DFT results

| formula | symmetry | case | method | remark | result |
|---|---|---|---|---|---|
| Ru | P63/mmc | Nb randomly substituted for Ru, 6.2 for every 100 atomic sites of the perfect crystal | DFT-PBEsol | - | root mean square deviation (RMSD) of atomic positions from the lattice sites 0.04 angstrom; peak principal strain w.r.t. the perfect crystal of equal volume, any cell, error up to 2 percentage points 0.2 % |
| amorphous In-Ga-Zn oxide (In:Ga:Zn = 1:4:1) | - | In atom (bonded to 6 O; 3.67 Å from the defect) at interstitial H (charge -1; as a hydroxyl; nearest metals Ga at 2.5 Å, Ga at 2.6 Å, In at 2.8 Å, Ga at 2.8 Å and Ga at 3.6 Å) | LAK on r2SCAN geometries | such values missed their lab check, which had only other elements; a learned potential made the glass; metals trap two of the electrons, and in HSE06 such forms are almost never as stable as charge +1 | C_Q(¹¹⁵In) -146 MHz |
| amorphous In-Ga-Zn-O (In:Ga:Zn = 1:2:1) | - | 11 non-hydroxyl O atoms (those within 4 Å of the defect) at interstitial H (charge -1; as a hydroxyl; nearest metals Zn at 2.3 Å, Zn at 2.4 Å, Ga at 2.6 Å, Zn at 2.8 Å and Ga at 3.1 Å) | DFT-r2SCAN | not checked against measurements; a learned potential made the glass; metals trap two of the electrons, and in HSE06 such forms are almost never as stable as charge +1; without the cell's charged background, about 0.2 eV higher per unit of positive charge | mean O 1s ΔBE (initial state, same atoms, defective minus defect-free) -0.12 eV |
| a shorted capacitor of wurtzite AlN (0001) between Cr(111) electrodes | - | 8 cation planes thick, bcc Cr strained to fit the film, abrupt single-domain model | spin-polarized r2SCAN+rVV10 on geometries relaxed without spin | the same calculation in HSE06 missed its lab check; an electrode reconstructed | n-type SBH (polarization away from the interface) 2.24 eV; electron Schottky barrier height with polarization pointing toward the interface 2.66 eV; Φp (P pointing away from the interface) 2.70 eV; hole barrier Φh at the interface with positive bound polarization charge 2.28 eV |
| rutile TiO2 | P42/mnm | Cr on Ti's site, charge +2, atom: O with 1 Cr at 1.69 Å and 2 Ti at 2.16 to 2.22 Å, 1.7 Å from the defect | DFT-r2SCAN | - | ground-state partial charge on oxygen from Bader analysis -0.89 e; Δq_Bader(O) relative to the pristine bulk 0.28 e |
| AlN(10-10) surface with each top-layer Al capped by one NH2 and each top-layer N by one H | - | band of the twist of NH2 bonded to Al and Hf (mixed with the bend of NH bonded to three Al; one mode per cell) at the reacting site after the step N-H* + N-Hf(NH2)3* → (N)2Hf(NH2)2* + NH3 (earlier: HfCl4 binds at N-H and loses Cl as HCl, then NH3 replaces the grafted group's Cl with NH2, releasing HCl (three times)), A_cell = 0.9 nm² | DFT-PBEsol | not checked against measurements; the product may have lower forms | infrared intensity per cell for polarization perpendicular to the surface 0.2 km/mol |
| amorphous In-Ga-Zn-O (In:Ga:Zn = 3:2:1) | - | H atom (neighbours Zn at 1.74 Å (which has 4 O), Zn at 1.80 Å (4 O); nearest O at 2.55 and 2.60 Å) at an O vacancy with one H 2.8 Å away (charge 0; as H on metal; the missing O was bonded to 1 In, 1 Ga and 2 Zn; the metals nearest to the vacant site are Ga at 2.0 Å, In at 2.0 Å, Zn at 2.2 Å, Zn at 2.5 Å and In at 3.6 Å) | DFT-r2SCAN | not checked against measurements; a learned potential made the glass; it may ionize in a larger cell; this form is never the stable one in HSE06 | ¹H Fermi contact hyperfine coupling 110 MHz; smallest-magnitude principal value of the ¹H hyperfine tensor 108 MHz; principal hyperfine parameter Aii of ¹H (second largest in magnitude) 108 MHz; ¹H A-tensor principal value (largest by absolute value) 113 MHz |
| zircon (ZrSiO4) | - | La replacing Zr next to N replacing O (La_Zr–N_O), minimum-energy configuration at every charge state | DFT-HSE06 | the pair may not be bound; not checked against measurements | Ω_rel for q = -1 with EF at the valence-band maximum 20.0 Å^3; Ω_rel for q = -1 with EF at the conduction-band minimum 15.6 Å^3 |
| adsorbed Al adatom on a free-standing single puckered layer of GeSe | - | - | rev-vdW-DF2 | the same atoms are lower as another defect; its spin or shape changed in this method; not checked against measurements | defect formation energy in the neutral charge state, with the Al chemical potential set by fcc Al 1.68 eV |
| ferroelectric Pca2_1 Hf0.5Zr0.5O2(111) film sandwiched between Ru(0001) electrodes under short-circuit conditions | - | film 6 cation planes thick, ordered alloying, hcp Ru at the film's in-plane lattice constant, sharp monodomain, cubic fluorite reference for P, Pt monolayer substituting the top electrode's film-side first plane, polarization pointing from the bottom interface toward the top | RPBE on r2SCAN+rVV10 geometries | not checked against measurements | E⊥ in the film (normal to the film plane, negative if opposing P) 1.7 MV/cm |
| InAlP2 (space group P-4m2) in which Ge replaces 3.12% of the In atoms (3.4×10²⁰ cm⁻³) | - | chemically ordered alloy, periodic neutral impurities, r2SCAN lattice of the undoped host, spin-orbit coupling neglected | TASK on r2SCAN geometries | not checked against measurements | energy shift of the top of the valence band on doping, with the cores of the host atoms lined up -0.012 eV; unfolded spectral weight of the valence band maximum 99 %; VBM weight on Ge 0.1 %; minority-minus-majority spin splitting of the valence band maximum (VBM) 0.007 eV; dopant-induced CB edge shift (host-core reference) -0.040 eV; Bloch spectral weight of the CB edge 95 % |
| otherwise H-covered Si(110) | - | band of the Si-H stretch of SiH bonded to Ge and two Si (one mode per cell) at the reacting site before the step Br* + H* → HBr(g) (at two bonded surface atoms (Ge-Br and Ge-H)), 1.3 nm² cell | DFT-PBEsol | not checked against measurements; rough, from few k-points | infrared band strength per cell, summed over the two in-plane axes 57 km/mol |
| gaseous Y(NCO)3⁺ | - | doublet, cation of: tris(isocyanato)yttrium | ωB97X-D3(BJ) | - | shortest centre–ligand Y–N bond distance 2.060 angstrom; longest center-to-ligand Y–N distance 2.185 angstrom; min ∠N-Y-N 68 degrees; max. bond angle N-Y-N 116 degrees |
| reaction Ir(acac)(CO)2* → Ir(CH3C(O)CC(CH3)O)(CO)2* + H* on Ir(211) precovered with 7.7 O per nm² | - | 1.82 nm² cell, acac: acetylacetonate | optB88-vdW//rev-vdW-DF2 | the same calculation in rev-vdW-DF2 missed its lab check on clean surfaces' barriers; an adsorbed state may be short-lived; it may split as it lands | activation barrier relative to the adsorbed reactant 1.23 eV |
| hydroxylated α-cristobalite SiO2(101) (single silanols, 4.9 OH/nm²) | - | reaction O-WF5* + iPrOH → O-WF4(OiPr)* + HF (co-reactant's ligand exchange; following O-H* + WF6 → O-WF5* + HF; the grafted W is bonded to one O of the surface), lateral cell size 1.63 nm² | r2SCAN+rVV10 | - | length of the newly formed W–O bond in the product 1.81 angstrom |
| a-GaZnO (Ga:Zn = 1:2) | - | H on metal at interstitial H (charge -1) | HSE06 on r2SCAN geometries | such values missed their lab check, which had only other elements; a learned potential made the glass; some sites include a lasting rearrangement of the glass; most sites probably have a lower form | size of the quadrupole coupling C_Q of ²H, mean over the 16 sites where it's bonded to 2 Zn 0.064 MHz |